MgSc2Ir (space group P4/mmm, No. 123) was studied in r2SCAN, where its average DOS within approximately ±0.2 eV of the Fermi level equals 0.534 states/eV per atom and its mean carrier speed at the Fermi energy equals 4.349 10⁵ m/s.

Within vdW-DF-C09, V2Se3 (space group C2/m, No. 12) (uniaxial strain ε = -1.6% along [010]) (remark: doubtful: the average over energy may be far from the value at the Fermi level itself, and can even change the other way) is found to have an average DOS within approximately ±0.2 eV of the Fermi level of 0.407 states/eV per atom.

WCo2Ni (space group P4/mmm) was studied in WC (remark: doubtful: the average over energy may be far from the value at the Fermi level itself, and can even change the other way), where its average DOS within approximately ±0.2 eV of the Fermi level equals 0.525 states/eV per atom.

ZnRhSi2 (space group P4/nmm, No. 129) (uniaxial strain ε = +4.5% along [010]) was studied in LDA, where its average DOS within approximately ±0.2 eV of the Fermi level equals 0.296 states/eV per atom and its uniaxial stress (tension positive) equals 3.241 GPa.